First-principles data

* Ge2Sb2Te5 (Cm), (010) surface, 6.0 Å film: PBE+rVV10L electron affinity χ 3.81 eV
* (001)-oriented rock-salt cesium chloride surface, d_slab = 6.9 Å: r²SCAN+D3(BJ) electron affinity χ 0.62 eV
* Ta2O5 (Pmmn), (010) surface, 13.0 Å film: HSE06@PBE electron affinity χ 4.02 eV; vs measured: Ta2O5 (phase not stated): electron affinity = 3.2 eV
* (001)-oriented yttrium niobate surface (P2/c, no. 13), d_slab = 7.9 Å: HSE06@PBE electron affinity χ 2.80 eV
* antimony trisulfide (C2/m, no. 12), atomically thin sheet, 2 layers thick: HSE06@PBE electron affinity χ 4.58 eV
* (111)-oriented carbon surface (Fd-3m, no. 227), 10.3 Å film with H-terminated surfaces: PW91 electron affinity χ 0.88 eV
* (11-20)-oriented CuPt-ordered GaP0.5As0.5 surface (R3m, no. 160), d_slab = 11.8 Å: HSE06@PBE electron affinity χ 3.82 eV
* (10-10)-oriented cesium dichloroiodide surface (R-3m, no. 166), d_slab = 3.6 Å: r²SCAN electron affinity χ 3.62 eV
* Zr2S2TeSe, sheet: HSE06 electron affinity χ 4.78 eV
* (001)-oriented titanium dioxide surface (Pnma, no. 62), d_slab = 13.5 Å: r²SCAN electron affinity χ 3.83 eV; vs measured: TiO2 (rutile, P42/mnm): electron affinity = 3.9 eV (approximate)
* SrCaPCl (P4/mmm), (110) surface, 15.2 Å film: PBEsol electron affinity χ 2.85 eV
* yttrium orthoaluminate, film with its surfaces parallel to the (11-20) planes, thickness: approx. 8 Å, indexing: ordered cell: HSE06@PBE electron affinity χ 2.08 eV
* Si3CGe2 (I-4m2), (100) surface, 7.3 Å film, hydrogen-capped: PBEsol electron affinity χ 3.71 eV
* SnGeSe2 (Pmc21), sheet, 3 layers: LDA (remark: doubtful) electron affinity χ 3.65 eV
* (110)-oriented TiSnSe4 surface (Imma, no. 74), d_slab = 5.3 Å: PBE electron affinity χ 5.13 eV
* (111)-oriented c-silicon surface, 9.4 Å film with H-terminated surfaces: LDA electron affinity χ 3.90 eV